First-principles data

| compound | symmetry | system | theory | result |
|---|---|---|---|---|
| VHf2S3Se3 | P3m1 | cell parameters taken from VPt2S3Se3 | rVV10+SOC | net magnetic moment μ 0.12 μB per atom |
| BaNiRuGe2 | F222 | - | LDA | N(E) within ~0.4 eV of EF 0.413 states/eV per atom |